{"formula": "LiKO8I2", "sg": "R-3m, No. 166", "case": "P = 7.5 GPa", "xc": "PBEsol", "remark": "doubtful", "hole eff. mass (directional harmonic avg.) [mₑ]": 1.909}
{"formula": "CuNa2P", "sg": "Cmcm, No. 63", "case": "uniaxial [100] strain of +2.4%", "xc": "BLYP+D3", "hole eff. mass (directional harmonic avg.) [mₑ]": 0.629}